First-principles data

[r2SCAN meta-GGA] rhombohedral BF4K7Pd6Se12 (R3m): magnetic moment = 0.00 μB per atom
[r2SCAN meta-GGA] monoclinic Al2BeO9Ta2 (Cc): magnetic moment = 0.00 μB per atom
[r2SCAN+rVV10] triclinic Ca4CoHf5O28TaTi5 (P1): magnetic moment = 0.00 μB per atom
[r2SCAN meta-GGA] monoclinic CoLaO6PbRu (Pc): magnetic moment = 0.00 μB per atom
[r2SCANh] monoclinic strontium metaniobate (SrNb2O6) (P21/c): magnetic moment = 0.00 μB per atom
[r2SCAN meta-GGA] hexagonal CaCu2Ga (P63/mmc): magnetic moment = 0.00 μB per atom
[r2SCAN meta-GGA] hexagonal NTc3 (P-6m2): magnetic moment = 0.00 μB per atom
[r2SCAN+rVV10] rhombohedral Ge2Li2Se2Te (R-3m): magnetic moment = 0.00 μB per atom
[r2SCAN meta-GGA] trigonal C6K2LaS2 (P-3m1): magnetic moment = 0.00 μB per atom
[DFT (PBEsol)] X1-lanthanum monosilicate: magnetic moment = 0.00 μB per atom
[r2SCAN+rVV10] monoclinic Br2Cl3I2Nb3Te (Cm): magnetic moment = 0.00 μB per atom
[r2SCAN+rVV10] NF3 (R3m): magnetic moment = 0.00 μB per atom
[r2SCAN meta-GGA] orthorhombic LiZn3 (Pnma): magnetic moment = 0.00 μB per atom
[r2SCAN+rVV10] LiMg2AlO4 (Cmmm): magnetic moment = 0.00 μB per atom
[r2SCAN meta-GGA] orthorhombic Ca3NNi (Cmcm): magnetic moment = 0.00 μB per atom
[r2SCAN+rVV10] hexagonal KSbSn (P63mc): magnetic moment = 0.00 μB per atom